Simulation summary

[ωB97X-D3(BJ)] product complex (PC) for the ligand exchange WF₆(g) + In(CH₃)₃(g) → W(CH₃)F₅(g) + In(CH₃)₂F(g), singlet: indium–fluorine distance for the bond that the reaction forms = 2.19 Å, In-F Mayer bond order (bond formed by the reaction) = 0.28
[r2SCAN ΔSCF on r2SCAN+rVV10 geometries] OH-terminated amorphous HfO₂ (6.7 OH nm⁻²), surface Hf atom (bonded to 6 O, and to N of the adsorbate; 3.2 Å below the adsorbate-free surface's top heavy atom) beside intact adsorbed MeNH2, coverage 0.84 per nm² (remark: its lab check passed, but had no case like this; one small patch, and a learned potential made the glass; its calibration, in a metal, may not carry over; less sure for a transition metal in a compound): BE(Hf 4f7/2) relative to E_vac of the surface prior to adsorption (single-line experimental calibration) = 20.74 eV